Computed values

formula; space group; case; method; remark; lattice strain Δd/d0 of the (0001) planes [%]
S₂SeTe₃Zn₆; P31m; -0.8% biaxial strain in the (0001) plane; DFT (PBEsol); -; 0.466
Co₄GeMn₂Sb; R3̄m; -1% biaxial strain in the (0001) plane; DFT-LDA; -; 0.795
AlBi₂O₆Ti; R3̄; +1.2% biaxial strain in the (0001) plane; DFT (PBEsol); -; -0.955
HfSe₁₀Ti₄; P3̄m1; +1.5% biaxial strain in the (0001) plane; PBE+D3(BJ); -; -0.727
Al₈AsP₄Sb₃; R3m; -4.5% biaxial strain in the (0001) plane; DFT (PBEsol); -; 2.736
Al₂As₆Ga₃In; P31m; +1.6% biaxial strain in the (0001) plane; DFT (PBEsol); -; -0.689
pilsenite (Bi4Te3); R-3m; +1.5% biaxial strain in the (0001) plane; DFT (PBE); -; -1.828
niccolite (AsNi); -; -0.8% biaxial strain in the (0001) plane; DFT (PBE); -; 0.762
Ga₃InTe₄; P3m1; +1.6% biaxial strain in the (0001) plane; PBE+D3(BJ); -; -1.395
HfS₆SnZr; P3m1; +1% biaxial strain in the (0001) plane; PBE+D3(BJ); -; -0.494
Ag₂Cl₆Re; R3̄; -1.6% biaxial strain in the (0001) plane; rev-vdW-DF2; -; 1.587
CGeSi₂; P3m1; +3% biaxial strain in the (0001) plane; DFT (PBE); -; -0.954
AsBiK₂S₆Sn; P3; +1% biaxial strain in the (0001) plane; r2SCAN meta-GGA; -; -0.476
MoN₂Ti; P3m1; -1% biaxial strain in the (0001) plane; DFT (PBE); -; 0.494
O₂Ti; P3₂21; -0.8% biaxial strain in the (0001) plane; DFT (PBEsol); -; 1.052
Ga₂InN₃; P3m1; +1% biaxial strain in the (0001) plane; DFT (PBEsol); -; -0.553
NaPd₂; P6₃/mmc; -1.2% biaxial strain in the (0001) plane; DFT (PBE); -; 0.782
hexagonal MnTe; -; +2.4% biaxial strain in the (0001) plane; DFT (PBE); -; -2.104
Zr3Mo2N5; R-3m; -1.5% biaxial strain in the (0001) plane; DFT (PBEsol); -; 1.618
trigonal BaSi₂; -; -4.5% biaxial strain in the (0001) plane; DFT (PBE); -; 3.508
GeHfRh; P6̄2m; -1% biaxial strain in the (0001) plane; r2SCAN meta-GGA; -; 1.173
Al4PAs3; R3m; -1.5% biaxial strain in the (0001) plane; DFT (PBEsol); -; 0.864
Al₃As₄In₄P₃; R3m; +0.5% biaxial strain in the (0001) plane; DFT (PBEsol); -; -0.286
Co₆Ge₅SiZr; P6mm; -3% biaxial strain in the (0001) plane; DFT (PBEsol); -; 1.617
Hf₃S₃Se₅Zr; P3m1; +1.2% biaxial strain in the (0001) plane; PBE+D3(BJ); -; -0.497
Y2ScAlO6; P-6m2; +1% biaxial strain in the (0001) plane; DFT (PBEsol); -; -1.008
BaO₆SrTi₂; R3m; -1% biaxial strain in the (0001) plane; DFT (PBEsol); -; 0.481
LiNbO3-type MnO₃Sn; -; -2% biaxial strain in the (0001) plane; DFT (PBEsol); -; 2.314
CoPd; R3̄m; -1.5% biaxial strain in the (0001) plane; DFT (PBEsol); not the ground state; 1.120
AlNi₂SbTi₂; R3m; -1.6% biaxial strain in the (0001) plane; DFT (PBEsol); -; 1.189
HgS₄Zn₃; P3m1; +1.5% biaxial strain in the (0001) plane; DFT (PBE); -; -0.946
Nb₇Ni₆; R3̄m; +2% biaxial strain in the (0001) plane; DFT (PBE); -; -1.526